Crystal & Symmetry & Case & Functional & Remark & Result \\
\hline
one Cu atom on free-standing monolayer 1H-WS2 with two S vacancies, one in each face and as close as they can be & - & where it lands & r2SCAN+rVV10 & - & net Bader charge of Cu 0.13 e; Hirshfeld atomic spin moment, Cu 0.07 μB; total magnetic moment 1 μB; nearest-neighbor Cu–W distance 2.57 Å \\
non-crystalline In–Ga–Zn oxide with [In]:[Ga]:[Zn] = 1:3:6 & - & O atom (bonded to 1 Ga and 2 Zn; 2.88 Å from the defect) at interstitial H (charge +1; as a hydroxyl; nearest metals Ga at 2.4 Å, Zn at 2.4 Å, Zn at 2.6 Å, Ga at 3.2 Å and Zn at 3.4 Å) & DFT-r2SCAN & such values missed their lab check; a learned potential made the glass & C_Q (e²qQ/h) of ¹⁷O 4.86 MHz; electric field gradient asymmetry parameter 0.04 \\
lone iridium adatom at an A step on Ir(111) whose edge has nickel in every second site & - & - & transition-state theory on r2SCAN+rVV10 with PBEsol's prefactor & this method missed its lab check on barriers; the adatom is metastable, as it's lower once it enters or rearranges the surface; the slab's magnetism may be an artefact; the added element's arrangement is assumed & hopping rate per path for step descent at 25 °C 2.2 s⁻¹; hopping rate per path for step descent at 100 °C 530 s⁻¹; hopping rate per path for step descent at 250 °C 280000 s⁻¹; hopping rate per path for step descent at 400 °C 9.1e+06 s⁻¹ \\
tetragonal MoSi$_2$ & I4/mmm, no. 139 & C11b structure, under a constant hydrostatic tension of 2 GPa, in shear on (110) along [1-11], other stresses relaxed, stress and strain counted from the hydrostatic state & DFT-r2SCAN & - & volume strain ε$_V$ under 21% applied shear strain 2.6 %; volume strain ε$_V$ under 24.5% applied shear strain 3.5 %; volume strain ε$_V$ under 28% applied shear strain 4.5 %; volume strain ε$_V$ under 31.5% applied shear strain 5.4 % \\
orthorhombic MoN & Pnma, no. 62 & migration of the W interstitial, axes b < c < a & DFT-r2SCAN & - & Bader charge on W at the saddle point 1.69 e; magnetic moment of W at the transition state 0.0 μB; defect relaxation volume in the saddle-point configuration 25.2 Å^3; shortest W-N interatomic distance at the saddle point 2.07 Å; shortest W-Mo interatomic distance at the saddle point 2.68 Å \\
Al$_2$O$_3$/Al$_{0.25}$Ga$_{0.75}$N(0001) interface with a nearby nitrogen vacancy & - & 1.5 Å into the Al0.25Ga0.75N from interface 1, the Ga face, (0001), of Al0.25Ga0.75N against Al2O3, at a site bonded to 1 Al + 3 Ga & DFT-HSE06 & one site in one model; a metastable level; the defect moves or rebonds away from this site; not converged with the cell's size; this method missed its lab check & vertical transition level relative to the valence band maximum of Al$_{0.25}$Ga$_{0.75}$N, q = +3 → +2 3.31 eV; energy gained by relaxing the defect in charge state +2 from the geometry of charge state +3 1.64 eV; vertical transition level relative to the valence band maximum of Al$_{0.25}$Ga$_{0.75}$N, q = +2 → +3 0.18 eV; energy gained by relaxing the defect in charge state +3 from the geometry of charge state +2 1.49 eV; total mass-weighted displacement, +3/+2 5.6 amu^½ Å \\
an isolated pair of neutral Zn and Hf atoms & - & lowest electronic state found, spin-unrestricted & scalar-relativistic PBE0 & unlike r2SCAN's & N$_α$ − N$_β$ at R = 2 Å 2 \\
gas-phase dissociative ionization e⁻ + FeCpH(CO)2 → FeH(CO)2⁺ + Cp + 2 e⁻ & - & - & r2SCAN-D4//ωB97X-D3(BJ) & not checked against measurements; a ground state's spin is unsure; a structure keeps a stray imaginary mode & 0 K thermochemical limit for the reaction 12.16 eV \\
wz-ZnS with a cation-site Cd concentration of 25% & - & stress-free, one quasi-random Zn36Cd12S48 cell & DFT-r2SCAN & not checked against measurements & unit-cell dimension a 3.894 Å; c lattice parameter 6.373 Å \\
the reaction CH3C(O)CHCHCHC* → CH3C(O)CHCCHC* + H* on Ru(0001) & - & - & rev-vdW-DF2 & not checked against measurements & reaction energy relative to isolated adsorbed species, without coadsorbate interactions -0.26 eV \\
non-crystalline In–Ga–Zn oxide with [In]:[Ga]:[Zn] = 3:1:2 & - & O atom (bonded to 2 In and 1 Ga; 2.58 Å from the defect) at an O vacancy holding two H (charge 0; as two H on metals; the missing O was bonded to 2 In, 1 Ga and 1 Zn; nearest metals In at 2.1 Å, In at 2.1 Å, Ga at 2.3 Å, Zn at 2.8 Å and Ga at 3.3 Å) & HSE06 on r2SCAN geometries & such values missed their lab check; a learned potential made the glass; includes a lasting rearrangement of the glass & C_Q (e²qQ/h) of ¹⁷O 5.74 MHz \\
otherwise H-covered 4H-SiC(000-1) with bilayer steps & - & band of the antisymmetric deformation of SiH3 bonded to Si (2 modes per cell) at the reacting site after the step SiH4(g) → SiH3* + H* (at an atom of a step's edge and the lower terrace's nearest (bare Si and bare C); with very narrow terraces), 2.6 nm² cell & r2SCAN+rVV10 & the product may have lower forms & harmonic band position averaged over modes with intensities as weights 946 cm⁻¹; harmonic frequency with H replaced by D 678 cm⁻¹ \\
Si–N scission of a water-solvated silicon nitride cluster (Si(NH$_2$)$_3$-NH$_2$) by H$_3$PO$_4$ in combination with the H$_3$O⁺ cation & - & 3 further explicit waters, etchant at 1 mol/L, its parts already together, associative path & LC-ωPBE-D3(BJ)/SMD//B3LYP-D4 & this method missed its lab check; the change with temperature is unreliable; probably overstates the barrier, as another protonated group would leave first; ωB97M-V's Si-N barriers are far below those from measured etch rates & log10 of the pseudo-first-order Eyring rate constant per bond in s⁻¹ at 80 °C and 1 mol/L preassociated etchant -0.5; log10 of the pseudo-first-order Eyring rate constant per bond in s⁻¹ at 160 °C and 1 mol/L preassociated etchant 2.1 \\
amorphous In-Zn oxide (In:Zn = 1:1) & - & In atom (bonded to 6 O; 3.82 Å from the defect) at an O vacancy holding two H (charge 0; as two H on metals; the missing O was bonded to 4 In; nearest metals In at 2.1 Å, In at 2.2 Å, In at 2.2 Å, In at 2.3 Å and Zn at 3.5 Å) & DFT-r2SCAN & such values missed their lab check, which had only other elements; a learned potential made the glass & nuclear quadrupole interaction constant C_Q(¹¹⁵In) 135 MHz; electric field gradient asymmetry parameter 0.69 \\
isolated neutral Cr–Mn atom pair & - & lowest electronic state found, head-on collision, by centre-of-mass energy & scalar-relativistic r2SCAN & not checked against measurements & distance of closest approach r$_0$ at E = 1000 eV 0.509 Å; distance of closest approach r$_0$ at E = 3000 eV 0.3456 Å \\
N/Al(111) (single adatom) & - & - & r2SCAN+rVV10 & - & nearest Al neighbor distance in the transition-state geometry of the most favorable hop 1.82 Å; height h at the TS of the most favorable hop, above the top atom of the clean surface 0.57 Å; magnitude of the adatom's Hirshfeld spin moment at the transition state of the lowest-barrier hop 0.00 μB \\